DFT results

We ran r2SCAN meta-GGA on lanthanum protactinium sulfide (LaPaS₃) (space group Pnma, #62) and found that its main component V_zz of the EFG tensor at La is -9.25 ×10²¹ V/m², its La-site field-gradient asymmetry parameter is 0.50, its modulus of the lanthanum nuclear quadrupole coupling e²Qq/h is 46.1 MHz and its highest nuclear quadrupole resonance frequency of lanthanum is 9.61 MHz.
When KUBS4 (space group P21/m) is calculated with HSE06 hybrid DFT, the calculated smallest valence-to-conduction band separation at the same k-point is 2.04 eV.
We ran r2SCAN meta-GGA on ScIrZn intermetallic (space group Cmcm, #63) and found that its bulk resistivity times mean free path along the axis where the product is largest is 21.5 ×10⁻¹⁶ Ω m².
We ran r2SCAN+rVV10 on rubidium calcium bromide (RbCaBr₃) (space group Pnma, #62) and found that its energy spacing of the two uppermost valence bands is 0.00 eV.
When Cu12AuGa3 (space group P4/mmm) is calculated with r2SCAN meta-GGA, the N_3d(E_F) of Cu in states/(eV·Cu atom) is 0.097, the N_5d(E_F) of Au in states/(eV·Au atom) is 0.082, the N_4s(E_F) of Ga in states/(eV·Ga atom) is 0.082 and the N_4p(E_F) of Ga in states/(eV·Ga atom) is 0.45.
When titanium tantalum selenide (Ti₂TaSe₆) (space group P3̄1m, #162) is calculated with r2SCAN+rVV10, the optical reflectivity R at 450 nm is 24 %, the optical reflectivity R at 550 nm is 35 %, the optical reflectivity R at 633 nm is 44 % and the optical reflectivity R at 650 nm is 46 %.
We ran r2SCAN+rVV10 on Ge(IO3)4 (space group P-1) and found that its mean atomic volume is 14.4 Å3/atom.
When In₂Ga₆Sn intermetallic (space group P3̄m1, #164) is calculated with r2SCAN meta-GGA, the modulus of the gallium nuclear quadrupole coupling e²Qq/h is 5.62 MHz, the highest nuclear quadrupole resonance frequency of gallium is 2.84 MHz, the main component V_zz of the EFG tensor at Sn is -7.55 ×10²¹ V/m² and the Sn-site field-gradient asymmetry parameter is 0.00.
We ran r2SCAN meta-GGA on scandium indium iridium oxide (Sc₂InIrO₈) (space group Cmmm, #65) and found that its Ir-projected spin moment magnitude from a calculation with spin-orbit coupling is 0.64 μB and its net spin moment with SOC is 1.77 μB per formula unit.
We ran r2SCAN shifted to the HSE06 gap on CaSO₃ (space group P2₁/c, #14) and found that its E_onset (direct absorption, α = 1/μm) is 6.56 eV, its calculated absorption edge offset above E_g is 0.11 eV, its E_onset (direct absorption, α = 10/μm) is 6.59 eV, its direct absorption coefficient at 589 nm is 0.00 per μm and its η_max of an ideal 0.5 μm thick solar cell (direct transitions only) is 0.0 %.
We ran r2SCAN+U on barium vanadium oxide (Ba₅V₅O₁₄) (space group P1, #1) and found that its ⟨q_Bader⟩(Ba) is 1.59 e, its ⟨q_Bader⟩(V) is 2.02 e and its ⟨q_Bader⟩(O) is -1.29 e.
We ran r2SCAN meta-GGA on AgBiF4 (space group I41md) and found that its mean Ag Bader volume is 21.8 Å3, its mean Bi Bader volume is 18.2 Å3 and its mean F Bader volume is 17.3 Å3.
We ran r2SCAN meta-GGA on hafnium titanium carbide (Hf₂TiC₃) (space group P3̄m1, #164) and found that its number of 5d electrons per hafnium atom in filled states is 2.8, its number of 3d electrons per titanium atom in filled states is 2.6, its mean energy of the filled titanium 3d states measured from the Fermi level is -2.83 eV, its number of 2p electrons per carbon atom in filled states is 3.3 and its mean energy of the filled carbon 2p states measured from the Fermi level is -2.89 eV.
When Sc₅TiIn₆ intermetallic (space group Immm, #71) is calculated with r2SCAN meta-GGA (remark: metallic, and in good metals electrons carry most of the heat), the Pugh's ductility index (B/G) is 1.62, the longitudinal acoustic velocity is 4.72 km/s, the S-wave velocity V_S is 2.75 km/s, the v_m is 3.05 km/s, the θ_D is 325 K and the κ_ph,min is 0.73 W/(m·K).
When chromium vanadium oxide (CrVO₃) (space group R3̄, #148) is calculated with r2SCAN+U, the Pugh's ductility index (B/G) is 2.11, the longitudinal acoustic velocity is 8.61 km/s, the S-wave velocity V_S is 4.64 km/s, the v_m is 5.18 km/s, the θ_D is 717 K and the κ_ph,min is 2.2 W/(m·K).
When CaPtSn intermetallic (space group Pnma, #62) is calculated with r2SCAN meta-GGA, the ⟨q_Bader⟩(Ca) is 1.41 e, the ⟨q_Bader⟩(Pt) is -1.60 e and the ⟨q_Bader⟩(Sn) is 0.19 e.
When Ba4HfTi3O12 (space group I4mm) is calculated with r2SCAN meta-GGA, the mean Ba Bader volume is 20.8 Å3, the mean Hf Bader volume is 9.7 Å3, the mean Ti Bader volume is 7.1 Å3 and the mean O Bader volume is 12.6 Å3.
When strontium lead iodide (SrPbI₄) (space group P2/m, #10) is calculated with r2SCAN+rVV10, the calculated smallest valence-to-conduction band separation at the same k-point is 3.33 eV and the calculated fundamental gap including spin–orbit effects is 2.53 eV.
When potassium manganese chromium oxide (K₃MnCrO₈) (space group R3m, #160) is calculated with r2SCAN meta-GGA, the energy spacing of the two uppermost valence bands is 0.03 eV.
We ran r2SCAN + SOC on LiHgOCl (space group Pmma) and found that its spin splitting of the valence band is 0.00 meV, its valence-band linear Rashba/Dresselhaus spin-splitting coefficient is 0.00 eV Å, its CB spin splitting is 0.00 meV and its k-linear conduction-band spin-splitting coefficient is 0.00 eV Å.
When magnesium indium molybdenum fluoride (MgInMoF₆) (space group P3̄1c, #163) is calculated with r2SCAN+U shifted to the HSE06 gap, the E_onset (direct absorption, α = 1/μm) is 4.15 eV, the calculated absorption edge offset above E_g is 0.15 eV, the E_onset (direct absorption, α = 10/μm) is 4.73 eV, the direct absorption coefficient at 589 nm is 0.00 per μm and the η_max of an ideal 0.5 μm thick solar cell (direct transitions only) is 0.0 %.
When SrPdCuAl intermetallic (space group R3m, #160) is calculated with r2SCAN meta-GGA, the elastic stiffness constant C11 is 128 GPa, the elastic stiffness constant C12 is 57.8 GPa, the elastic stiffness constant C13 is 26.9 GPa, the elastic stiffness constant C33 is 89.5 GPa, the elastic stiffness constant C44 is 15.5 GPa and the elastic stiffness constant C14 is -0.7 GPa.
When RhPdB (space group Fdd2) is calculated with r2SCAN meta-GGA, the bulk resistivity times mean free path along the axis where the product is largest is 20.8 ×10⁻¹⁶ Ω m².
When tantalum niobium sulfide (Ta₃NbS₈) (space group R3̄m, #166) is calculated with r2SCAN+rVV10, the real part of the dielectric constant at a wavelength of 633 nm is -1.5 and the absorptive part ε_2 of the complex permittivity for 633 nm light is 6.8.